Computed values

1. ZnInGaO4 in R3m, Pt on Zn's site, ordered model, charge +2, 2 unpaired electrons: PBEsol (partly with r²SCAN force constants) + T-matrix (remark: not checked against measurements; the defect's scattering is probably a little low; a weak resonance can come from the cell's size; leaves out scattering by the defect's spin or reorientation; the real, disordered material conducts heat much less well) resonance frequency for phonon scattering 1.2 THz
2. Al-for-Hf substitution in a monoclinic HfO₂(010) stack with TiN(001) electrodes on both sides and 3.7 extra O per nm², in monoclinic HfO₂, 10.8 Å from the outermost electrode layer at interface 2, site with 7 O nearest neighbours, areal density 9.4×10¹³ cm⁻²: LAK (remark: one site in one model) equilibrium defect charge state at the electrode's Fermi level -1 e, number of electrons donated to the metal gate by the defect, Bader partitioning -0.48, Bader charge of the Al atom 2.60 e
3. one Bi atom on suspended single-layer 1H-MoSe₂ with a vacancy cluster of one Mo plus three nearest-neighbour Se atoms, cut from the top face: rev-vdW-DF2 on r²SCAN+rVV10 geometries (remark: the same calculation in r2SCAN+rVV10 missed its lab check) E_b at the lowest-energy site, relative to the free atom (positive = bound) 2.76 eV, energy at the penetration transition state, referenced to the free atom -1.44 eV, energy at the global minimum site vs. adatom on the pristine sheet -2.37 eV, transition-state energy for passing through the sheet, relative to an adatom on the pristine sheet -1.05 eV
4. elemental silicon-I, vacancy–vacancy complex (v(Si)–v(Si)), global-minimum configuration found for each charge state: r²SCAN lowest principal value of the defect elastic dipole, q = +1, Fermi energy at the valence-band maximum (expansion positive) -31.6 eV, intermediate principal value of the elastic dipole tensor (positive = expansive) for charge state +1, Fermi level at the VBM -8.7 eV, maximum principal elastic dipole, charge +1, E_F − E_VBM = 0 (positive for expansion) 0.1 eV
5. reactant complex of the gas-phase reaction Al(CH3CH(CH3)O)(CH3)2 + SiCl(OSiH3)3 → Al(CH3)2Cl + Si(OSiH3)3(OCH(CH3)2), singlet; second reactant: a molecular model of a chloride; surface modeled: silica: ωB97X-D3(BJ) d(Si–O) for the bond formed by the reaction 1.82 Å, Si-O MBO (bond formed on reaction) 0.76
6. TiN(100) (bare) versus OH-terminated a-SiO₂ at 4.1 per nm², initial uptake of HfCl4 after the inhibitor 3-hexyne (100 Pa; a layer with a one-molecule gap in each cell wherever it stays), P_prec = 10 Pa: transition-state theory on r²SCAN+rVV10 (no better than guessing on published processes) (remark: this method missed its lab check on sticking probabilities; first steps on ideal surfaces, not a film's selectivity; one patch of a glass that a learned potential made; the slab has a lower form; this approach missed its lab check on selectivity; uptake on TiN(100) may be too high) orders of magnitude in uptake-rate ratio, TiN(100) over SiO₂, at 150 °C 0.0, orders of magnitude in uptake-rate ratio, TiN(100) over SiO₂, at 250 °C 0.0
7. the reaction Al(Me-amd)(CH3)* → Al(CH3)* + Me-amd* on Ru(10-15), Me-amd: N,N'-dimethylacetamidinate: r²SCAN+rVV10//rev-vdW-DF2 (remark: this method puts whole depositions too far uphill) surface reaction energy ΔE, each adsorbate in its own cell -0.41 eV
8. Nb segregant at the Σ3 (112)[1-10] STGB in bcc Mo, 1 solute atom per 0.73 nm²: r²SCAN (remark: not checked against measurements) energy change on moving the solute from a substitutional site in bulk Mo to its most stable site on either fracture surface -0.11 eV
9. polar Pca2₁ phase of HfO₂ with 12.5 cat.% Pr and compensating vacancies on 3.12% of O sites, no applied stress, random alloy modelled by one Hf₂₈Pr₄O₆₂ SQS, single-domain, axis convention: 1 the longest axis, 3 parallel to P on the fluorite-referenced branch: HSE (remark: not checked against measurements; the polar phase is strongly distorted) piezoelectric coefficient d33 -0.7 pm/V, piezoelectric coefficient d31 -2.0 pm/V, piezoelectric coefficient d32 -1.0 pm/V, piezoelectric coefficient d15 1.2 pm/V, piezoelectric coefficient d24 7.8 pm/V, film piezoelectric modulus d33,f under substrate clamping, along c -1.45 pm/V
10. amorphous oxide with a metal composition of In:Ga:Zn = 1:2:1, Ga atom (with a share of the trapped electrons; neighbours O at 1.88, 1.90 and 1.94 Å; nearest metal Ga at 2.52 Å; 1.66 Å from the defect) at an O vacancy (charge 0; the missing O was bonded to 3 Ga; nearest metals Ga at 1.5 Å, Ga at 1.7 Å, Ga at 2.6 Å, Ga at 3.4 Å and Zn at 3.4 Å): r²SCAN (remark: not checked against measurements; a learned potential made the glass; with the core hole its sign may differ) initial-state Ga 1s core-level binding energy shift relative to the Ga average in the defect-free film 0.20 eV, initial-state Ga 1s core-level shift (CLS) from the same atom's binding energy in the pristine structure -0.04 eV
11. the gas-phase dissociative ionization e⁻ + IrHCl2 → IrHCl⁺ + Cl + 2 e⁻: CCSD(T)//ωB97X-D3(BJ) (remark: not checked against measurements) thermochemical onset at 0 K 12.81 eV
12. fcc nickel, B interstitial (Bᵢ), lowest-energy structure on the migration pathway: RPBE solute local moment 0.0 μ_B, ΔM_tot (defective minus pristine cell) -2.5 μ_B
13. interstitial N at the coincidence interface of Al-terminated θ-CuAl2(001) with two sheets of graphene, one solute atom per 1.08 nm², matched at 3:20 surface cells, rotated by 15°, graphene strained by 3.5% and -0.4%: r²SCAN+rVV10 (remark: the same calculation in r2SCAN missed its lab check; an idealized interface, with no sites tried inside the graphene; may not be fully relaxed) Rice-Wang cohesion enhancement per segregant atom on the graphene fracture face (negative values indicate embrittlement) 5.48 eV, change in the work of separation per area (solute on the graphene fracture surface) 0.82 J/m²
14. ZnF2(110), reaction Zn* + 2 F* + C2H6(g) → Zn vacancy + ZnF(C2H5)(g) + HF(g) at a top Zn atom (originally bonded to 5 F), 1.65 nm² cell: RPBE//r²SCAN+rVV10 (remark: r2SCAN+rVV10 missed its lab check on which materials etch) overall energy of reaction per atom etched 2.50 eV
15. Mo3Al in Pm-3n, randomly placed Al vacancies, 6.2 per 100 lattice sites, or 25% of the Al sites: GGA-PBEsol ρ_calc 8.88 g/cm^3, volume change relative to the perfect crystal with the same number of lattice sites (uncertainty at least 0.5 percentage points) -2.6 %
16. an O vacancy in amorphous In-Ga oxide (In:Ga = 1:1), 180-atom sample no. 7: HISS + transition-state theory with r²SCAN prefactors (remark: a learned potential made the glass; not checked against measurements; corrected for the glass's own relaxation) lg(D / cm² s⁻¹) at 100 °C for q = +2 -23.4, lg(D / cm² s⁻¹) at 200 °C for q = +2 -19.0, lg(D / cm² s⁻¹) at 300 °C for q = +2 -16.2, lg(D / cm² s⁻¹) at 400 °C for q = +2 -14.3
17. CH₃NH(ads) on Al₃Sc(111) with Al/Sc termination: optB88-vdW//rev-vdW-DF2 (remark: the same calculation in rev-vdW-DF2 missed its lab check) formation energy taking CH₄(g), NH₃(g) and H₂(g) as reference states -0.09 eV
18. Ge:Hf₀.₅Zr₀.₅O₂ in the antipolar Pbca phase, 6.25 cation% Ge, 0 GPa, Hf₁₅Zr₁₅Ge₂O₆₄ quasirandom supercell, single configuration: r²SCAN+rVV10 ECN(O) 3.4, average bond distance of O to its bonded neighbors 2.120 Å
19. polar Pca2₁ phase of Hf₀.₅Zr₀.₅O₂ with 18.8 cat.% Eu and compensating vacancies on 4.69% of O sites, no applied stress, random alloy modelled by one Hf₁₃Zr₁₃Eu₆O₆₁ SQS, single-domain, axis convention: 1 the longest axis, 3 parallel to P on the fluorite-referenced branch: GGA-PBEsol (remark: not checked against measurements; the polar phase is strongly distorted; a more distorted form of the stress-free polar phase is lower) piezoelectric coefficient d33 -1.6 pm/V, piezoelectric coefficient d31 3.5 pm/V, piezoelectric coefficient d32 -1.8 pm/V, piezoelectric coefficient d15 1.5 pm/V, piezoelectric coefficient d24 11.9 pm/V, film piezoelectric modulus d33,f under substrate clamping, along c -1.26 pm/V
20. alpha-quartz silicon(IV) oxide, Ga–H complex (Ga(Si)–Hᵢ), charge -1, spin 1/2, about C1 symmetry, nucleus: O with 2 Si at 1.61 to 1.62 Å, 3.27 Å from the atom with the most spin: DD-PBE0 on HSE06 geometries (remark: this charge is never the stable one) isotropic hyperfine parameter a for ¹⁷O -14.5 MHz, ¹⁷O dipolar hyperfine coupling T (A∥ = a_iso + 2T) -1.62 MHz, ¹⁷O C_Q -5.46 MHz, Voronoi spin population of the atom 0.024 electrons
21. fcc iridium, He interstitial (Heᵢ), lowest-energy structure on the migration pathway: r²SCAN (remark: the same calculation in PBEsol missed its lab check) relaxation volume 7.5 Å³
22. monoclinic ZrO2 in P21/c, N on O's site next to interstitial H, charge +1, spin 1/2, on the O site with 3 Zr at a mean 2.09 Å, about C1 symmetry, nucleus: Zr with 6 O at 2.10 to 2.22 Å, 1 N at 2.22 Å and 1 H at 2.38 Å, 2.22 Å from the atom with the most spin: r²SCAN on HSE06 geometries (remark: this charge is never the stable one; the isotropic part is numerically unsure by about 3 MHz; the isotropic part lacks core polarization; in a test radical the isotropic part was over 25% off the all-electron value) isotropic hyperfine parameter a for zirconium-91 5.24 MHz
23. rupture of the Si–N linkage of the Si(NH₂)₂-NH moiety in a ring-shaped silicon nitride model cluster, Si(NH₂)₂NH(SiH₂NH)₂, by the HF₂⁻ ion in water, 3 additional explicit water molecules, 1 M etchant, associative mechanism: r²SCAN-D4/SMD//B3LYP-D4 (remark: this method missed its lab check; in ωB97M-V/SMD it lies below a neighboring minimum, so is no barrier from that side) G_rel of the 2nd TS (H transfer, 25 °C, reference: reactants at infinite separation) 23.1 kJ mol⁻¹, G_rel of the 3rd TS (H transfer, T = 25 °C, zero at separated reactants) 24.7 kJ mol⁻¹
24. reaction Ir(Cp)* → Ir(cyclo[CCHCHCHCH])* + H* on Al/Ir-terminated IrAl(110): harmonic transition-state theory on r²SCAN+rVV10//rev-vdW-DF2 (remark: the same calculation in rev-vdW-DF2 missed its lab check on barriers) log10(k_f/s⁻¹) at 200 °C 1.8, log10(k_f/s⁻¹) at 300 °C 3.6, log10(k_f/s⁻¹) at 400 °C 4.8, log10 k_b (s⁻¹ per site, unit coverages) at 300 °C 4.4
25. the gas-phase reaction AlH2I → AlHI + H: a collision-limit estimate on r²SCAN-D4//PBE0-D3(BJ) with Lindemann falloff (remark: not checked against measurements) log₁₀ k_ub (s⁻¹), upper bound at T = 300 °C and p(N₂) = 100 Pa -17.5
26. β-titanous chloride: r²SCAN+rVV10//rev-vdW-DF2 (remark: not checked against measurements; has imaginary modes; open d shells are described poorly without a U) formation energy per atom -1.99 eV per atom [measured: TiCl3 (phase not stated): formation enthalpy = -172.3 kcal/mol (298 K, reduction equilibria)]
27. gas-phase dissociation InMeI2 → InMeI + I: PBE0-D3(BJ)//ωB97X-D3(BJ) (remark: not checked against measurements) bond strength (BDE, 0 K) 2.83 eV
28. the gas-phase reaction Co(acac)(cod) + H2 → CoH(cod) + Hacac, acac: acetylacetonato, cod: 1,5-cyclooctadiene: transition-state theory on r²SCAN-D4//PBE0-D3(BJ) (remark: not checked against measurements; the saddle lies below the separated products; a ground state's spin is unsure; oxidative addition wasn't searched) log10 of the pseudo-first-order rate constant in s⁻¹ at 100 Pa of co-reactant and 200 °C -10.2, log10 of the pseudo-first-order rate constant in s⁻¹ at 100 Pa of co-reactant and 300 °C -6.5, log10 of the pseudo-first-order rate constant in s⁻¹ at 100 Pa of co-reactant and 400 °C -3.9
29. sublimation of Nb₂Br₁₀, P-1 molecular crystal with 1 formula unit in the primitive unit cell: rev-vdW-DF2 (remark: this method missed its lab check on differences between like compounds; this functional's sublimation energies depend on the pseudopotentials) static sublimation energy without vibrational contributions 155.8 kJ mol⁻¹, heat of sublimation at 298 K 150.8 kJ mol⁻¹, energy cost of breaking up the lattice into free molecules without geometry relaxation 156.3 kJ mol⁻¹, molecular relaxation energy (gas-phase minimum minus isolated molecule at its crystal geometry) -0.6 kJ mol⁻¹
30. polar o-phase of Hf₀.₅Zr₀.₅O₂ (Pca2_1) with Ge substituting 3.12% of the cations and 1.56% of the O sites left vacant without charge compensation, no applied stress, random alloy modelled by one Zr₁₆Hf₁₅GeO₆₃ SQS, single-domain, axis convention: 1 the longest axis, 3 parallel to P on the fluorite-referenced branch: LDA (remark: not checked against measurements) elastic constant C11 392 GPa, elastic constant C22 377 GPa, elastic constant C33 368 GPa, elastic constant C23 126 GPa, elastic constant C13 122 GPa, elastic constant C12 155 GPa
31. In-Ga-O in the amorphous phase (In:Ga at. ratio 1:2), O atom (bonded to 1 In and 2 Ga at 1.83 to 2.11 Å), no defects, quench #1: HSE06 on r²SCAN geometries (remark: such values missed their lab check; a learned potential made the glass) ¹⁷O quadrupole coupling C_Q (eQV_zz/h) 5.06 MHz
32. polar orthorhombic (Pca21) Hf₀.₅Zr₀.₅O₂, biaxially strained (-2%) (001) film, single Hf₁₆Zr₁₆O₆₄ SQS, coherent polarization reversal, O-crossing path through Pbcm (cation planes traversed): r²SCAN+rVV10 volume per cation site (TS) 32.17 Å³, calculated energy gap (at the transition state) 4.51 eV